Computed values

With HSE06, we obtain for Co<sub>2</sub>O<sub>5</sub>Sr<sub>2</sub> in C2, No. 5 a computed minimum direct band gap of 3.58 eV.
With r2SCAN+rVV10, we obtain for La<sub>2</sub>S<sub>6</sub>Tl<sub>3</sub>U in C2/m, No. 12 a computed minimum direct band gap of 0.81 eV and a computed SOC-corrected band gap of 0.63 eV.
Calculations on TiCl3 in C2/c with HSE06 yield a computed minimum direct band gap of 2.57 eV.
With HSE06, we obtain for AgCoF<sub>6</sub>Ni in C2/c, No. 15 a computed minimum direct band gap of 1.75 eV.
With HSE06, we obtain for C<sub>15</sub>H<sub>9</sub>N<sub>3</sub>O<sub>2</sub> in P-1, No. 2 a computed minimum direct band gap of 3.38 eV and a computed SOC-corrected band gap of 3.33 eV.
Calculations on PaAmO4 in P4/mmm with HSE06 yield a computed minimum direct band gap of 2.70 eV.
With r2SCAN+rVV10, we obtain for Br<sub>4</sub>I<sub>2</sub>Rb<sub>2</sub>Re in I4/m, No. 87 a computed minimum direct band gap of 1.84 eV and a computed SOC-corrected band gap of 1.51 eV.
With HSE06, we obtain for chkalovite BeNa<sub>2</sub>O<sub>6</sub>Si<sub>2</sub> a computed minimum direct band gap of 6.73 eV and a computed SOC-corrected band gap of 6.73 eV.